Computed values

At the r2SCAN meta-GGA level, monoclinic Co2NiSi3P6 (space group C2, no. 5) shows a shortest Ni nearest-neighbour distance of 2.183 Å and a maximum first-shell Ni–neighbour separation r_max of 2.184 Å.